Formula & Symmetry & Theory & Remark & Formation energy [eV atom⁻¹] & lab value \\
\hline
rutile-type silica & - & LDA & doubtful: it includes the strain energy of another functional's geometry & -3.3 & formation enthalpy -874.4 kJ/mol (stishovite, 298 K) \\
rhombohedral SnZrCa$_{2}$O$_{6}$ & R3m, No. 160 & PBEsol & - & -2.8 & - \\